DFT results

Calculations on p-type carriers in monoclinic Sr3Be2O5 in P21/c, #14 with HSE06 with spin–orbit coupling yield a Seebeck coefficient at 900 K (doping 1e+18 per cm³) of 818 μV/K, a Seebeck coefficient at 900 K (doping 1e+19 per cm³) of 620 μV/K, a Seebeck coefficient at 900 K (doping 1e+20 per cm³) of 422 μV/K and a Seebeck coefficient at 900 K (doping 1e+21 per cm³) of 229 μV/K.
With r2SCAN with spin–orbit coupling, we obtain for p-type carriers in monoclinic Zr2TiNi3PdAs4 in Pm, #6 (remark: The undoped crystal's own electrons and holes change the coefficient by 10 μV/K or more up to 10²⁰ per cm³ at 300 K, up to 10²¹ at 600 K and up to 10²¹ at 900 K, and the second set's often at heavier doping and lower temperature too. Those values, of which some even have their sign reversed, hang on the overlap, and on giving electrons and holes the same relaxation time. r2SCAN can close a real gap. HSE06 gives these bands no gap) a Seebeck coefficient at 900 K (doping 1e+18 per cm³) of -13 μV/K, a Seebeck coefficient at 900 K (doping 1e+19 per cm³) of -13 μV/K, a Seebeck coefficient at 900 K (doping 1e+20 per cm³) of -10 μV/K and a Seebeck coefficient at 900 K (doping 1e+21 per cm³) of 16 μV/K.
Calculations on electrons as charge carriers in tetragonal ordered SrSe0.8S0.2 in I4/mmm, #139 with HSE06 with spin–orbit coupling yield a Seebeck coefficient at 900 K (doping 1e+18 per cm³) of -630 μV/K, a Seebeck coefficient at 900 K (doping 1e+19 per cm³) of -432 μV/K, a Seebeck coefficient at 900 K (doping 1e+20 per cm³) of -240 μV/K and a Seebeck coefficient at 900 K (doping 1e+21 per cm³) of -82 μV/K.
Calculations on electrons as charge carriers in hexagonal TmCuPb in P63mc, #186 with HSE06 hybrid DFT yield a Seebeck coefficient at 900 K (doping 1e+18 per cm³) of -26 μV/K, a Seebeck coefficient at 900 K (doping 1e+19 per cm³) of -26 μV/K, a Seebeck coefficient at 900 K (doping 1e+20 per cm³) of -27 μV/K and a Seebeck coefficient at 900 K (doping 1e+21 per cm³) of -29 μV/K.
With r2SCAN with spin–orbit coupling, we obtain for electrons in Sr2GaNbO6 in I4/m a Seebeck coefficient at 900 K (doping 1e+18 per cm³) of -841 μV/K, a Seebeck coefficient at 900 K (doping 1e+19 per cm³) of -643 μV/K, a Seebeck coefficient at 900 K (doping 1e+20 per cm³) of -444 μV/K and a Seebeck coefficient at 900 K (doping 1e+21 per cm³) of -248 μV/K.
Calculations on electrons as charge carriers in monoclinic ordered Bi2Se0.5S2.5 in C2/m, #12 with r2SCAN with spin–orbit coupling (remark: The undoped crystal's own electrons and holes change the coefficient by 10 μV/K or more up to 10¹⁸ per cm³ at 300 K, up to 10¹⁹ at 600 K and up to 10²⁰ at 900 K, and the second set's often at heavier doping and lower temperature too. Those values hang on the gap, and on giving electrons and holes the same relaxation time. r2SCAN usually makes a gap too narrow. HSE06 gives these bands a gap of 0.44 eV) yield a Seebeck coefficient at 900 K (doping 1e+18 per cm³) of -163 μV/K, a Seebeck coefficient at 900 K (doping 1e+19 per cm³) of -170 μV/K, a Seebeck coefficient at 900 K (doping 1e+20 per cm³) of -158 μV/K and a Seebeck coefficient at 900 K (doping 1e+21 per cm³) of -58 μV/K.
Calculations on electrons as charge carriers in tetragonal AgGa3As2Se2 in P-4m2, #115 with HSE06 with spin–orbit coupling yield a Seebeck coefficient at 900 K (doping 1e+18 per cm³) of -338 μV/K, a Seebeck coefficient at 900 K (doping 1e+19 per cm³) of -165 μV/K and a Seebeck coefficient at 900 K (doping 1e+20 per cm³) of -94 μV/K.
With r2SCAN with spin–orbit coupling, we obtain for electrons as charge carriers in rhombohedral Ba3ZnPtO6 in R-3c, #167 (remark: The electrons are so heavy that they may hop rather than move in bands, which the calculation assumes) a Seebeck coefficient at 900 K (doping 1e+18 per cm³) of -859 μV/K, a Seebeck coefficient at 900 K (doping 1e+19 per cm³) of -661 μV/K, a Seebeck coefficient at 900 K (doping 1e+20 per cm³) of -463 μV/K and a Seebeck coefficient at 900 K (doping 1e+21 per cm³) of -263 μV/K.
Calculations on holes in SnC2O4 in C2/c with r2SCAN with spin–orbit coupling yield a Seebeck coefficient at 900 K (doping 1e+18 per cm³) of 805 μV/K, a Seebeck coefficient at 900 K (doping 1e+19 per cm³) of 607 μV/K, a Seebeck coefficient at 900 K (doping 1e+20 per cm³) of 408 μV/K and a Seebeck coefficient at 900 K (doping 1e+21 per cm³) of 207 μV/K.
With r2SCAN with spin–orbit coupling, we obtain for holes in ZrCoBi in F-43m (remark: The undoped crystal's own electrons and holes change the coefficient by 10 μV/K or more up to 10¹⁹ per cm³ at 900 K, and the second set's often at heavier doping and lower temperature too. Those values hang on the gap, and on giving electrons and holes the same relaxation time. HSE06 gives these bands a gap of 1.24 eV) a Seebeck coefficient at 900 K (doping 1e+18 per cm³) of 317 μV/K, a Seebeck coefficient at 900 K (doping 1e+19 per cm³) of 643 μV/K, a Seebeck coefficient at 900 K (doping 1e+20 per cm³) of 464 μV/K and a Seebeck coefficient at 900 K (doping 1e+21 per cm³) of 271 μV/K.
With HSE06 with spin–orbit coupling, we obtain for electrons as charge carriers in tetragonal Zn2SnGeN4 in I-4, #82 a Seebeck coefficient at 900 K (doping 1e+18 per cm³) of -411 μV/K, a Seebeck coefficient at 900 K (doping 1e+19 per cm³) of -221 μV/K and a Seebeck coefficient at 900 K (doping 1e+20 per cm³) of -79 μV/K.
Calculations on p-type carriers in tetragonal Ba2Ca2Sb2S in I4/mmm, #139 with r2SCAN with spin–orbit coupling (remark: The undoped crystal's own electrons and holes change the coefficient by 10 μV/K or more up to 10¹⁹ per cm³ at 900 K, and the second set's often at heavier doping and lower temperature too. Those values hang on the gap, and on giving electrons and holes the same relaxation time. r2SCAN usually makes a gap too narrow. HSE06 gives these bands a gap of 0.88 eV) yield a Seebeck coefficient at 900 K (doping 1e+18 per cm³) of 211 μV/K, a Seebeck coefficient at 900 K (doping 1e+19 per cm³) of 403 μV/K, a Seebeck coefficient at 900 K (doping 1e+20 per cm³) of 224 μV/K and a Seebeck coefficient at 900 K (doping 1e+21 per cm³) of 75 μV/K.